Calculated properties

Within r2SCAN, a Ga atom (bonded to 4 O; 2.72 Å from the defect) at an O vacancy (charge +2; the missing O was bonded to 3 Ga; nearest metals Ga at 1.6 Å, Ga at 2.5 Å, Ga at 2.7 Å, Ga at 3.2 Å and Ga at 3.3 Å) in non-crystalline Ga2O3 (remark: not checked against measurements; a learned potential made the glass; without the cell's charged background, about 0.2 eV higher per unit of positive charge; with the core hole its sign may differ) is found to have an initial-state Ga 1s binding-energy shift (relative to its element's mean in the defect-free film) of 0.77 eV and an initial-state Ga 1s binding-energy shift (relative to the same atom without the defect) of 0.56 eV.

A Ga atom (bonded to 4 O; 2.75 Å from the defect) at interstitial H (charge +1; as a hydroxyl; nearest metals Zn at 2.3 Å, Ga at 2.4 Å, Zn at 2.5 Å, Ga at 2.7 Å and Ga at 3.2 Å) in amorphous Ga-Zn oxide (Ga:Zn = 2:1) was studied in r2SCAN (remark: not checked against measurements; a learned potential made the glass; includes a lasting rearrangement of the glass; without the cell's charged background, about 0.2 eV higher per unit of positive charge; with the core hole its sign may differ), where its initial-state Ga 1s binding-energy shift (relative to its element's mean in the defect-free film) equals -0.02 eV and its initial-state Ga 1s binding-energy shift (relative to the same atom without the defect) equals 0.05 eV.